Calculated properties

Within PBEsol, w-CuI with a 180° domain wall on (11$\bar{2}$0) ((11-20) armchair IDB, ε$_{xx}$ = ε$_{yy}$ = -3% with z ∥ c) (remark: not checked against measurements; a lower form on the path isn't counted) is found to have an areal energy density of the domain wall of -20.2 mJ/m².

w-ZnSe with a 180° domain wall on (10$\bar{1}$0) (IDB* running along the zigzag direction) was studied in LDA on r²SCAN+rVV10 geometries (remark: not checked against measurements), where its areal energy density of the domain wall equals 153.9 mJ/m² and its areal energy barrier for rigid domain-wall motion by one step equals 260.5 mJ/m².